Computed values

| Crystal | Space group | System | Theory | Result |
|---|---|---|---|---|
| ZnBe4S2Se3 | I-4m2, tetragonal | - | SevenNet-l3i5 (machine-learned potential) | formation energy -0.9 eV/atom |
| CoNi2 | C2/m, monoclinic | uniaxial [010] strain of -3% | vdW-DF2 | density of states within about 0.2 eV of the Fermi level 1.058 states/eV per atom; spin polarisation near the Fermi level -70.79 %; largest spin moment on one atom 1.587 μB |
| NbWMoSe6 | P3m1, trigonal | using the NbWMoS6 cell parameters | r2SCAN+rVV10 | mean distance to the nearest neighbour 2.513 Å; mean distance from the Se site to its 3 nearest neighbours 2.514 Å |
| Ti3Te | Pm-3n, cubic | uniaxial [001] strain of +1% | DFT (r2SCAN) | density of states within about 0.2 eV of the Fermi level 1.435 states/eV per atom; energy relative to the unstrained cell 1.012 meV/atom; uniaxial stress, positive in tension 1.721 GPa |